Calculated properties

atomic O adsorbed on Al-terminated γ-TiAl(110) precovered with 13.9 N per nm², slab cell with a surface area of 1.37 nm² by optB88-vdW//rev-vdW-DF2 (remark: the same calculation in rev-vdW-DF2 missed its lab check on clean surfaces; the surface itself rearranges; the layer rearranges into a lower form than its reference; an adsorbed state may be short-lived; the layer has a lower arrangement that the search missed; may include a further rebuilding of the surface) → formation energy w.r.t. H2O(g) + H2(g) -2.90 eV, adsorption energy relative to that on the clean surface (positive = destabilized) -0.67 eV
Al2O3/Ge(001) interface with a nearby oxygen vacancy, 0.4 Å into the amorphous Al2O3 from interface 1, the upper (001) face of Ge against Al2O3, at a site bonded to 1 Al + 2 Ge, Fermi level at the VBM of Ge, against O2 molecules by DFT-r2SCAN (remark: one site in one model; not converged with the cell's size; not checked against measurements) → formation energy (q = 0) 3.35 eV
interstitial N near the interface of HfO2/SiO2 on Si(001) (model 2), 0.3 Å into the amorphous SiO2 from interface 3, the second interface of SiO2 with HfO2, bonded to 1 Hf + 1 O + 1 Si at charge 0, bonded to 1 O + 2 Si at charge -1, Fermi level at the VBM of Si, against N2 molecules by HISS (remark: one site in one model; its depth differs with its charge; not checked against measurements) → formation energy (q = -1) 3.47 eV
SiH3SiH2SiH2 adsorbed on (112)-oriented, Si-terminated tetragonal WSi2 after predeposition of 9.6 Si atoms per nm², slab cell with a surface area of 1.24 nm² by optB88-vdW//rev-vdW-DF2 (remark: the same calculation in rev-vdW-DF2 missed its lab check on clean surfaces; the surface itself rearranges) → formation energy w.r.t. SiH4(g) + H2(g) -1.07 eV, adsorption energy relative to that on the clean surface (positive = destabilized) 0.03 eV
CH2C(CH2)NCCH2(ads) on CoSi2(110) with Co/Si termination by r2SCAN+rVV10//rev-vdW-DF2 (remark: the same calculation in rev-vdW-DF2 missed its lab check) → formation energy referenced to gas-phase CH4, NH3 and H2 5.40 eV
interface-adjacent O vacancy for o-HfO2(100) on a-SiO2, 0.7 Å into the orthorhombic HfO2 from interface 1, at a site bonded to 2 Hf, Fermi level at the VBM of orthorhombic HfO2, against O2 molecules by HISS (remark: one site in one model; a lower state of another sort isn't counted; not checked against measurements) → formation energy (q = +2) -3.76 eV
Ge on Si's site near the interface of SiO2 on Si0.75Ge0.25(001) strained to Si, 1.2 Å into the amorphous SiO2 from interface 1, at a site bonded to 4 O, Fermi level at the VBM of Si0.75Ge0.25, against Ge and Si by DFT-r2SCAN (remark: one site in one model; not checked against measurements) → formation energy (q = 0) 3.77 eV
oxygen vacancy (V_O) close to the interface of indium-terminated InAs(001) with Al2O3, 1.1 Å into the amorphous Al2O3 from interface 2, the lower cation-terminated (001) face of InAs against Al2O3, at a site bonded to 2 Al + 1 In, Fermi level at the VBM of InAs, against O2 molecules by DFT-r2SCAN (remark: one site in one model; not checked against measurements) → formation energy (q = 0) 4.78 eV
interstitial H near the HfO2/GaAs(110) interface, 1.9 Å into the GaAs from interface 2, the lower (110) face of GaAs against HfO2, bonded to 1 As + 1 Ga at charge +1, bonded to 1 Ga at charge -1, Fermi level at the VBM of GaAs, against H2 molecules by DFT-HSE06 (remark: one site in one model; its depth differs with its charge; not checked against measurements) → formation energy (q = +1) 0.80 eV
near-interface Al vacancy in Al2O3/Al0.25Ga0.75N(0001), 0.8 Å into the Al0.25Ga0.75N from interface 1, the Ga face, (0001), of Al0.25Ga0.75N against Al2O3, at a site bonded to 3 N + 1 O, Fermi level at the VBM of Al0.25Ga0.75N, against fcc Al by DFT-r2SCAN (remark: one site in one model; includes a wider rearrangement of the stack; not converged with the cell's size; not checked against measurements) → formation energy (q = +2) 6.63 eV, formation energy (q = +1) 7.77 eV
O-site vacancy in 2:1 In:Ga amorphous oxide (cation atomic ratio), O coordination 2 In + 1 Ga, mean of 10 sites, Fermi level at E_C, versus ½O2 by DFT-HSE06 (remark: a learned potential made the glass; not checked against measurements) → defect formation energy, q = +2 2.20 eV
near-interfacial V_Si center in a SiO2-on-Si(111) stack, in Si, 3.8 Å from interface 2, site coordinated by 4 Si, E_F at the Si VBM, chemical potential referenced to Si by DFT-r2SCAN (remark: one site in one model; a nearby site is lower; a lower state of another sort isn't counted; not checked against measurements) → formation energy (q = +1) 3.97 eV, formation energy (q = -1) 4.46 eV
HCOO on Mo(321) in the presence of preadsorbed acac (1.8 ligands/nm²), 1.67 nm² cell, acac: acetylacetonate by optB88-vdW//rev-vdW-DF2 (remark: the same calculation in rev-vdW-DF2 missed its lab check on clean surfaces; the layer has a lower arrangement that the search missed) → formation energy referenced to gas-phase H2O, CH4 and H2 -0.60 eV
SiH2I adsorbate on the CoSi(100) slab with mixed Co–Si termination and a pre-existing Cl adlayer of 8.5 atoms/nm², slab cell with a surface area of 1.17 nm² by optB88-vdW//rev-vdW-DF2 (remark: the same calculation in rev-vdW-DF2 missed its lab check on clean surfaces; the surface itself rearranges; the layer rearranges into a higher form than its reference, and a lower one may exist) → formation energy referenced to gas-phase SiH4, HI and H2 -0.35 eV, adsorption energy relative to that on the clean surface (positive = destabilized) 2.19 eV
Ni(CH2CHCH)Cp adsorbed on Al-terminated Ni2Al3(10-11) by RPBE//rev-vdW-DF2 (remark: the same calculation in rev-vdW-DF2 missed its lab check; some starts fell apart, so it may be short-lived) → formation energy E_f with respect to solid nickel and gaseous CH4 and H2 8.82 eV
atomic H adsorbed on Si-terminated MnP-type RhSi(011) (axes b < a < c) precovered with 6.3 Cl per nm², 1.58 nm² cell by r2SCAN+rVV10//rev-vdW-DF2 (remark: the same calculation in rev-vdW-DF2 missed its lab check on clean surfaces) → formation energy relative to H2(g) -0.52 eV, adsorption energy relative to that on the clean surface (positive = destabilized) -0.14 eV
interstitial N atom near the interface of a Si4O5N2 layer on Si(001), interface 2, 1.5 Å into the Si, coordinated by 3 Si in charge state +1 and 2 Si in charge state -1, Fermi level at the valence-band maximum of Si, relative to the N2 molecule by HISS (remark: one site in one model; includes a wider rearrangement of the stack; its rebonding leaves an atom further out short of a bond; not checked against measurements) → formation energy (q = 0) -0.09 eV
O-site vacancy in 5:1 In:Nb amorphous oxide (cation atomic ratio), site mean, E_F set to the CBM, μ = ½E(O2) by HISS (remark: a learned potential made the glass; not checked against measurements; single trapped electrons weren't searched, and may be lower in hybrids; some of its traps are shallow in r2SCAN, and may ionise in a larger cell; at some sites another trap is over 1 eV lower) → defect formation energy, q = 0 4.04 eV
OH adsorbed on Ir(211) precovered with 1.6 (EtCp) per nm², 1.82 nm² cell by optB88-vdW//rev-vdW-DF2 (remark: the same calculation in rev-vdW-DF2 missed its lab check on clean surfaces) → formation energy w.r.t. H2O(g) + H2(g) -0.64 eV
atomic Si adsorbed on Ru/Si-terminated CsCl-type RuSi(110) precovered with 14.4 Si per nm², slab cell with a surface area of 0.97 nm² by optB88-vdW//rev-vdW-DF2 (remark: the same calculation in rev-vdW-DF2 missed its lab check on clean surfaces; the surface itself rearranges; an adsorbed state may be short-lived) → formation energy w.r.t. SiH4(g) + H2(g) -0.04 eV, adsorption energy relative to that on the clean surface (positive = destabilized) -0.09 eV
cyclo[C(CHCH)CHCHCHCH] adsorbed on Al/Ru-terminated RuAl(110) by RPBE//rev-vdW-DF2 (remark: the same calculation in rev-vdW-DF2 missed its lab check) → formation energy w.r.t. CH4(g) + H2(g) 8.51 eV
vacant O site in amorphous In–Ga–Zn oxide (In:Ga:Zn = 2:3:1), O coordination 2 In + 2 Ga, mean of 3 sites, Fermi level at E_C, versus ½O2 by DFT-HSE06 (remark: a learned potential made the glass; not checked against measurements) → defect formation energy, q = +2 3.68 eV
interstitial hydrogen in amorphous tin zinc oxide (Sn:Zn = 1:1), mean across 7 OH sites, each with 1 Sn and 2 Zn next to its O, Fermi level at the bottom of the conduction band, with respect to ½H2 by DFT-HSE06 (remark: a learned potential made the glass; not checked against measurements) → defect formation energy, q = +1 -0.94 eV
interstitial carbon close to the interface of SiO2 with the (1-100) face of 4H-SiC, 5.1 Å into the amorphous SiO2 from interface 2, bonded to 1 O + 1 Si at charge +2, bonded to 1 O + 2 Si at charge -2, Fermi level at the VBM of 4H-SiC, against graphite by DFT-r2SCAN (remark: one site in one model; not checked against measurements) → formation energy (q = +1) 3.24 eV